Simulation summary

According to r2SCAN+rVV10, Sb_3 on hydroxylated m-HfO2(-111) (2.3 terminal and 2.3 bridging OH groups per nm²) (lowest heaped or upright form) has a minimum Sb–Sb distance within the cluster of 2.75 Å, a shortest bond length to surface O of 2.15 Å, a cluster charge by Bader (QTAIM) partitioning of 0.10 e, a net Hirshfeld spin moment of the cluster of 0.9 Bohr magnetons and an E_adh, frozen free-cluster reference (positive = bound) of 1.40 eV.
According to TASK on r2SCAN+rVV10 geometries, 2H-MoS2 (P63/mmc) with O on 2.08% of the S sites (7.7×10²⁰ cm⁻³) (bulk layered crystal, periodic array of neutral dopants, at the undoped r2SCAN+rVV10 lattice, no spin-orbit coupling) (remark: not checked against measurements) has a zone-folding-corrected conduction-band group velocity relative to the undoped band's, at the Fermi level that one electron per dopant would give of 0.96, an unfolded conduction band (CB) weight at the Fermi level for an electron density equal to the dopant density of 87 %, a proportion of conduction-band wavefunction weight on O sites at EF assuming one electron per dopant of 0.8 % and a percentage contribution of the replaced atom to the undoped conduction band, at the level it would fill to if each dopant gave one electron of 0.6 %.